Simulation summary

r²SCAN+rVV10 gives a 2-atom Mg cluster on bare Si(100), with buckled dimers (p(2×2)) (unreacted with the surface) (remark: this method missed its lab check) a relative energy of the upright or heaped isomer with respect to the flat-lying isomer of 1.79 eV.